Compound	Case	Method	Remark	Result
amorphous In-Ga oxide (In:Ga = 2:1)	O atom (bonded to 2 In and 2 Ga; to 1 In and 2 Ga without the defect; 2.55 Å from the defect) at an O vacancy holding two H (charge 0; as two H on metals; the missing O was bonded to 2 In and 2 Ga; nearest metals Ga at 2.0 Å, Ga at 2.0 Å, In at 2.6 Å, In at 2.6 Å and Ga at 3.5 Å)	LAK on r2SCAN geometries	such values missed their lab check; a learned potential made the glass	nuclear quadrupole coupling constant C_Q of ¹⁷O 2.01 MHz
free-standing slab model of the anatase (I41/amd) TiO2 (101) surface containing 6 cation layers	2x1 cell, bare film, Hf-doped at 1 Ti sites, cell area 39 Å², dopants in the 2nd cation layer	r2SCAN on r2SCAN+rVV10 geometries	not checked against measurements	solution energy (taking up monoclinic HfO2 and giving off rutile TiO2) 0.468 eV per Hf; vacuum-level offset of the doped film minus that of the undoped film (dopant-side face relative to the opposite face) 0.10 eV
bare Cu(100)	surface Cu atom (bonded to 8 Cu, and to N of the adsorbate; 0.1 Å above the adsorbate-free surface's top heavy atom; one of 2 alike) beside intact adsorbed NH2, coverage 0.99 per nm²	r2SCAN on r2SCAN+rVV10 geometries	-	ground-state q_Bader(Cu) 0.22 e; Bader atomic charge q(Cu) in the core-hole final state, hole charge counted 0.70 e
PtSSe-on-ZrS2 bilayer, with the PtSSe layer ordered S-Pt-Se upward, going from AbC AbC to AbC BcA stacking by sliding	stacking sequence read from the bottom up, capital letters denote anions, lattice-matched by strain	optB86b-vdW	not checked against measurements; sensitive to the choice of valence shells	Eb (AbC AbC) 23.77 meV Å⁻²; sliding activation energy out of AbC AbC stacking 39.84 meV per unit cell; sliding barrier normalized by interface area, out of AbC AbC stacking 3.473 meV Å⁻²; sliding energy barrier from AbC BcA stacking 5.47 meV per unit cell; peak interlayer shear stress out of AbC AbC stacking 699 MPa